Computed values

low-density a-InGaZnO₄ model with ρ = 5.53 g·cm⁻³, O atom (neighbours Ga at 1.84 Å (which has 4 O), In at 2.09 Å (5 O), In at 2.10 Å (4 O)), no defects, quench #3, broadening = 1 eV, energy calibrated to expt. ZnO peak by r2SCAN with a full core hole (remark: such values missed their lab check; a learned potential made the glass) → O K-edge XANES onset energy at σ = 0.25 Mb 532.17 eV, centroid energy of the O K-edge absorption spectrum between 528 and 548 eV 538.19 eV, O K-edge NEXAFS peak position (1st of 2) 533.4 eV, O K-edge absorption peak energy (2nd of 2 peaks) 535.7 eV
intermediate in the gas-phase protonolysis reaction TiI₄ + N₂H₄ → Ti(NH₂NH)I₃ + HI, singlet state, with the old H-N and the new Ti-N as its only reacting bonds by ωB97X-D3(BJ) → H-I internuclear distance for the bond formed in going from reactants to products 2.32 Å, Mayer bond order of the new H–I bond made by the reaction 0.29
Si (Fd-3m) substitutionally doped with 1.5×10²¹ cm⁻³ Ge (3.12 at.%), neutral dopants arranged periodically, fixed undoped r2SCAN cell, without spin-orbit interaction by HSE06 on r2SCAN geometries (remark: not checked against measurements) → number of free charge carriers in the host bands per impurity atom 0.00, computed Eg (undoped host) 1.142 eV, computed minimum filled-to-empty band gap E_gap of the doped material across the Brillouin-zone sampling points 1.130 eV
zinc-blende gallium monophosphide, copper at the gallium position (Cu_{Ga}) by r2SCAN with HSE06 band edges (remark: less sure for a partly filled d or f shell; this method missed its lab check) → (-1/-2) level relative to the valence band maximum 1.02 eV, (-1/-2) level's depth below the conduction band minimum 1.24 eV